Computed values

## Sr3MnN3 [Cmcm]
r2SCAN meta-GGA results
one-dimensional rms displacement of Sr atoms at 0 K: 0.041 Å
one-dimensional rms displacement of Mn atoms at 0 K: 0.039 Å
one-dimensional rms displacement of N atoms at 0 K: 0.062 Å

## Ca$_{2}$TeO$_{5}$ [C2/c, No. 15], temperature: 300 K
r2SCAN meta-GGA results
lattice component of thermal conductivity (κ$_{l}$): 4.4 W/mK
κ$_{lat}$ without phonon-isotope scattering: 4.4 W/mK
lattice thermal conductivity at a crystallite size of 100 nm: 3.3 W/mK
lattice heat diffusivity: 1.8 mm²/s
constant-volume heat capacity: 2.47 MJ/(m³ K)
heat-capacity-weighted anharmonic linewidth (% of frequency): 2.3